Computed values

compound & space group & theory & result \\
\hline
OsOF5 & Pna2_1 & r2SCAN+rVV10 & number of electrons in occupied 5d states per Os atom 4.6; Os 5d-band center vs. VBM (occupied states) -6.44 eV; number of electrons in occupied 2p states per O atom 4.2; O 2p-band center vs. VBM (occupied states) -4.16 eV; number of electrons in occupied 2p states per F atom 5.4; F 2p-band center vs. VBM (occupied states) -3.65 eV \\
YPt2Cu & P4/mmm & r2SCAN meta-GGA & number of electrons in occupied 4d states per Y atom 2.2; band center ε_4d − EF of occupied Y states -3.93 eV; number of electrons in occupied 5d states per Pt atom 9.0; band center ε_5d − EF of occupied Pt states -3.70 eV; number of electrons in occupied 3d states per Cu atom 9.7; band center ε_3d − EF of occupied Cu states -3.16 eV \\
Ba4GeBi4 & P4_2/nmc & r2SCAN+rVV10 & number of electrons in occupied 5p states per Ba atom 6.0; band center ε_5p − EF of occupied Ba states -13.79 eV; number of electrons in occupied 4s states per Ge atom 1.5; band center ε_4s − EF of occupied Ge states -8.83 eV; number of electrons in occupied 4p states per Ge atom 2.8; number of electrons in occupied 6s states per Bi atom 1.8 \\
YbTiSbO6 & P312 & r2SCAN meta-GGA & number of electrons in occupied 5d states per Yb atom 1.0; Yb 5d-band center vs. VBM (occupied states) -2.79 eV; number of electrons in occupied 4f states per Yb atom 13; Yb 4f-band center vs. VBM (occupied states) -1.21 eV; number of electrons in occupied 3d states per Ti atom 1.9; Ti 3d-band center vs. VBM (occupied states) -2.97 eV \\
BaCrN3 & P2_1/m & r2SCAN meta-GGA & number of electrons in occupied 5p states per Ba atom 5.9; band center ε_5p − EF of occupied Ba states -13.60 eV; number of electrons in occupied 3d states per Cr atom 4.5; band center ε_3d − EF of occupied Cr states -3.49 eV; number of electrons in occupied 2p states per N atom 3.7; band center ε_2p − EF of occupied N states -5.13 eV \\
Fe3RhPt2 & P4/mmm & r2SCAN meta-GGA & number of electrons in occupied 3d states per Fe atom 6.5; band center ε_3d − EF of occupied Fe states -3.78 eV; number of electrons in occupied 4d states per Rh atom 8.4; band center ε_4d − EF of occupied Rh states -3.02 eV; number of electrons in occupied 5d states per Pt atom 9.0; band center ε_5d − EF of occupied Pt states -4.11 eV \\
Tl4SeClF & P2_1/m & r2SCAN+rVV10 & number of electrons in occupied 3p states per Cl atom 5.5; Cl 3p-band center vs. VBM (occupied states) -2.89 eV; number of electrons in occupied 2p states per F atom 5.6; F 2p-band center vs. VBM (occupied states) -4.87 eV \\
Fr2AgSbCl6 & Fm-3m & r2SCAN+rVV10 & number of electrons in occupied 4d states per Ag atom 9.9; Ag 4d-band center vs. VBM (occupied states) -2.86 eV; number of electrons in occupied 5s states per Sb atom 1.9; Sb 5s-band center vs. VBM (occupied states) -8.05 eV; number of electrons in occupied 5p states per Sb atom 2.0; number of electrons in occupied 3p states per Cl atom 5.6 \\
LaNi2Cu & R-3m & r2SCAN meta-GGA & number of electrons in occupied 5d states per La atom 2.3; band center ε_5d − EF of occupied La states -2.54 eV; number of electrons in occupied 4f states per La atom 0.2; band center ε_4f − EF of occupied La states -1.88 eV; number of electrons in occupied 3d states per Ni atom 8.9; band center ε_3d − EF of occupied Ni states -1.80 eV \\
Y2Pd4AlGe3 & P-4m2 & r2SCAN meta-GGA & number of electrons in occupied 4d states per Y atom 2.0; band center ε_4d − EF of occupied Y states -2.41 eV; number of electrons in occupied 4d states per Pd atom 9.3; band center ε_4d − EF of occupied Pd states -3.84 eV; number of electrons in occupied 3p states per Al atom 2.2; band center ε_3p − EF of occupied Al states -3.41 eV \\
LuNi4Cd & F-43m & r2SCAN meta-GGA & number of electrons in occupied 4d states per Cd atom 9.9; band center ε_4d − EF of occupied Cd states -9.15 eV \\
Ba4SbAs2 & I-42d & r2SCAN+rVV10 & number of electrons in occupied 4s states per As atom 1.8; band center ε_4s − EF of occupied As states -8.77 eV; number of electrons in occupied 4p states per As atom 4.8; band center ε_4p − EF of occupied As states -0.73 eV \\
Sr3Pd2Au2Ge4 & Immm & r2SCAN meta-GGA & number of electrons in occupied 4p states per Ge atom 3.3; band center ε_4p − EF of occupied Ge states -2.68 eV \\
Zn2Ga5Sn & Immm & r2SCAN meta-GGA & number of electrons in occupied 5s states per Sn atom 1.7; band center ε_5s − EF of occupied Sn states -6.42 eV; number of electrons in occupied 5p states per Sn atom 2.3; band center ε_5p − EF of occupied Sn states -3.02 eV \\
Ba3Ga2NbO9 & P-3m1 & r2SCAN meta-GGA & number of electrons in occupied 4d states per Nb atom 2.6; band center ε_4d − EF of occupied Nb states -3.42 eV; number of electrons in occupied 2p states per O atom 5.0; band center ε_2p − EF of occupied O states -1.87 eV \\
CaIrGe & P21/c & r2SCAN meta-GGA & number of electrons in occupied 5d states per Ir atom 8.4; band center ε_5d − EF of occupied Ir states -2.49 eV; number of electrons in occupied 4s states per Ge atom 1.5; band center ε_4s − EF of occupied Ge states -9.09 eV; number of electrons in occupied 4p states per Ge atom 3.2; band center ε_4p − EF of occupied Ge states -3.40 eV \\
skutterudite CeFe4P12 & - & r2SCAN meta-GGA & number of electrons in occupied 3p states per P atom 3.4; P 3p-band center vs. VBM (occupied states) -4.13 eV \\
Ba2ThTiS6 & C2/m & r2SCAN+rVV10 & number of electrons in occupied 5p states per Ba atom 6.0; Ba 5p-band center vs. VBM (occupied states) -12.28 eV; number of electrons in occupied 6d states per Th atom 2.5; number of electrons in occupied 5f states per Th atom 0.7; Th 5f-band center vs. VBM (occupied states) -1.36 eV; number of electrons in occupied 3d states per Ti atom 2.5 \\
LaIn2Ge2 & P-3m1 & r2SCAN meta-GGA & number of electrons in occupied 5p states per In atom 1.7; band center ε_5p − EF of occupied In states -4.27 eV; number of electrons in occupied 4s states per Ge atom 1.3; band center ε_4s − EF of occupied Ge states -8.70 eV; number of electrons in occupied 4p states per Ge atom 2.9; band center ε_4p − EF of occupied Ge states -2.97 eV \\
Cs3TeF & Pm-3m & r2SCAN+rVV10 & number of electrons in occupied 2p states per F atom 5.9; F 2p-band center vs. VBM (occupied states) -4.05 eV \\
C6H14Bi2I8N2O4S2 & P2_1 & r2SCAN+rVV10 & number of electrons in occupied 2p states per N atom 3.8; N 2p-band center vs. VBM (occupied states) -8.95 eV; number of electrons in occupied 1s states per H atom 0.5; H 1s-band center vs. VBM (occupied states) -7.35 eV; number of electrons in occupied 6s states per Bi atom 2.0; Bi 6s-band center vs. VBM (occupied states) -10.10 eV \\
Gd2(CN2)NCl & Cmmm & r2SCAN meta-GGA & number of electrons in occupied 5d states per Gd atom 1.4; Gd 5d-band center vs. VBM (occupied states) -3.17 eV; number of electrons in occupied 4f states per Gd atom 7.1; Gd 4f-band center vs. VBM (occupied states) -3.86 eV; number of electrons in occupied 2p states per C atom 1.9; C 2p-band center vs. VBM (occupied states) -6.17 eV \\
YSc2AgN & P4/mmm & r2SCAN meta-GGA & number of electrons in occupied 2p states per N atom 4.2; band center ε_2p − EF of occupied N states -4.13 eV \\
Cs2PuO2Cl4 & C2/m & r2SCAN+U & number of electrons in occupied 5p states per Cs atom 6.0; Cs 5p-band center vs. VBM (occupied states) -6.00 eV; number of electrons in occupied 6d states per Pu atom 1.7; Pu 6d-band center vs. VBM (occupied states) -2.98 eV; number of electrons in occupied 5f states per Pu atom 4.9; Pu 5f-band center vs. VBM (occupied states) -2.01 eV \\